{"compound": "wurtzite ZnO", "space_group": "P63mc", "system": "N on O's site next to S on O's site, charge -1", "method": "r2SCAN meta-GGA", "remark": "such values missed their lab check", "initial-state O 1s core-level binding-energy shift relative to the perfect crystal, averaged over 2 atoms 2.9 Å from the defect center [eV]": -0.51, "ΔEB(O 1s) w.r.t. perfect bulk (initial-state approx., 1 atom, 3.6 Å from defect center) [eV]": -0.48, "initial-state O 1s core-level binding-energy shift relative to the perfect crystal, averaged over 4 atoms 4.3 Å from the defect center [eV]": -0.47, "ΔEB(O 1s) w.r.t. perfect bulk (initial-state approx., 1 atom, 4.9 Å from defect center) [eV]": -0.46}
{"compound": "alpha-SnO", "space_group": "P4/nmm", "system": "vacancy of O next to a vacancy of O, charge 0", "method": "r2SCAN meta-GGA", "remark": "such values missed their lab check", "ΔEB(O 1s) w.r.t. perfect bulk (initial-state approx., 1 atom, 2.9 Å from defect center) [eV]": 0.05, "initial-state O 1s core-level binding-energy shift relative to the perfect crystal, averaged over 3 atoms 3.0 Å from the defect center [eV]": 0.04, "initial-state O 1s core-level binding-energy shift relative to the perfect crystal, averaged over 2 atoms 4.0 Å from the defect center [eV]": 0.14, "initial-state O 1s core-level binding-energy shift relative to the perfect crystal, averaged over 2 atoms 4.8 Å from the defect center [eV]": 0.06, "initial-state O 1s core-level binding-energy shift relative to the perfect crystal, averaged over 2 atoms 4.9 Å from the defect center [eV]": 0.07}
{"compound": "monoclinic HfO2", "space_group": "#14", "system": "Hf self-interstitial (Hf_{i}), net charge +2 e", "method": "r2SCAN meta-GGA", "remark": "such values missed their lab check", "ΔEB(O 1s) w.r.t. perfect bulk (initial-state approx., 1 atom, 3.1 Å from defect center) [eV]": 0.43, "ΔEB(O 1s) w.r.t. perfect bulk (initial-state approx., 1 atom, 3.4 Å from defect center) [eV]": 0.24, "ΔEB(O 1s) w.r.t. perfect bulk (initial-state approx., 1 atom, 4.0 Å from defect center) [eV]": 0.60}
{"compound": "monoclinic Ga2O3", "system": "Ga vacancy neighboring Si replacing Ga (VGa–SiGa), net charge -2, at the Ga lattice position having 4 O atoms 1.84 to 1.87 Å away", "method": "r2SCAN meta-GGA", "remark": "such values missed their lab check", "initial-state O 1s core-level binding-energy shift relative to the perfect crystal, averaged over 2 atoms 1.7 Å from the defect center [eV]": -1.12, "initial-state O 1s core-level binding-energy shift relative to the perfect crystal, averaged over 2 atoms 1.8 Å from the defect center [eV]": -1.06, "initial-state O 1s core-level binding-energy shift relative to the perfect crystal, averaged over 2 atoms 1.9 Å from the defect center [eV]": -1.07, "initial-state O 1s core-level binding-energy shift relative to the perfect crystal, averaged over 2 atoms 3.8 Å from the defect center [eV]": -2.04}